Calculated properties

Within DFT-r2SCAN, V_O–V_O in monoclinic HfO2 (on the O site with 4 Hf neighbours at a mean 2.20 Å and the O site with 4 Hf neighbours at a mean 2.20 Å, net spin 0 μB at charge -2 and 1 μB at charge -3) (remark: the spin is unsure; one charge would lose its carrier to a band) is found to have a mass-weighted structural difference ΔQ = (Σ m_i ΔR_i²)^½ between charge states -2 and -3 of 1.34 amu^½ Å and a maximum atomic displacement between charge states -2 and -3 of 0.04 Å.
Within DLPNO-CCSD(T)/CBS//B3LYP-D4 plus ωB97M-V/SMD solvation, Si-Ge bond breaking by F⁻(aq) in SiGe modeled as a SiH2F-GeH3 cluster (3 further explicit waters, etchant at 1 mol/L, associative path) (remark: this method missed its lab check; ωB97M-V's barriers for Ge and SiGe are far above those from measured etch rates) is found to have a Gibbs free energy barrier at 25 °C (largest rise from the reactants or any preceding minimum) of 34.9 kJ/mol and a base-10 logarithm of the per-bond Eyring rate in s⁻¹ at 25 °C and an etchant concentration of 1 mol L⁻¹ of 6.7.
Within r2SCAN-D4//ωB97X-D3(BJ), the gas-phase reaction Sb(N(CH3)2)3 + H → Sb(CH3NCH2)(N(CH3)2)2 + H2 is found to have a ΔH_rxn at 298 K of -70.3 kJ/mol.
Within LAK on r2SCAN geometries, an O atom (bonded to 3 Ga; 2.95 Å from the defect) at interstitial H (charge -1; as H on metal; nearest metals Ga at 1.6 Å, Ga at 2.0 Å, Ga at 3.1 Å, Ga at 3.6 Å and Ga at 3.6 Å) in amorphous Ga2O3 (a-Ga2O3) (remark: such values missed their lab check; a learned potential made the glass; usually not the lowest form at this charge) is found to have a nuclear quadrupole coupling constant C_Q of ¹⁷O of 4.71 MHz.
N_As–Zn_Ga in zinc-blende GaAs (F-43m) (charge -1, C3v symmetry) was studied in PBEsol at r2SCAN's lattice, where its ⟨d(N–Ga)⟩ (defect N, 3 neighbors, 64-site cell, 1 k-point) equals 2.026 Å.
Within r2SCAN+rVV10, the etch step *RuI + *I → RuI2(g) (the Ru is an adatom, and takes I from the terrace) on Ru(0001) with 1.0×10¹⁴ cm⁻² I adsorbed on the terrace (1.01 nm² cell) is found to have a QTAIM charge of the reacting I atom in the transition state of -0.25 e.
An O atom (bonded to 2 Ga and 1 Zn; 3.89 Å from the defect) at interstitial H (charge -1; as a hydroxyl; nearest metals Zn at 2.4 Å, Ga at 2.6 Å, Zn at 2.6 Å, Ga at 2.6 Å and Zn at 3.0 Å) in amorphous gallium-zinc oxide (1:2 Ga:Zn) was studied in DFT-r2SCAN (remark: such values missed their lab check; a learned potential made the glass; metals trap two of the electrons, and in HSE06 such forms are almost never as stable as charge +1), where its nuclear quadrupole coupling constant C_Q of ¹⁷O equals 4.92 MHz and its electric field gradient asymmetry parameter equals 0.34.
Within ωB97X-D3(BJ), the transition state for gas-phase ligand exchange between SiHCl3 and GeH4 to give SiH2Cl2 and GeH3Cl (singlet path) is found to have a r(Ge–Cl) for the bond being formed of 2.56 Å and a MBO(Ge···Cl) for the bond being formed of 0.43.